DFT results

When the indium vacancy after addition of 2 H in the near-interface region of Al2O3 (amorphous) on In2O3(001) (bixbyite) (3.7 Å inside the bixbyite In2O3 layer, measured from interface 1) is calculated with TASK (remark: one site in one model; one charge is only metastable; the same calculation in HSE06 missed its lab check), the transition level above valence band of bixbyite In2O3 (+1/0) is -0.18 eV.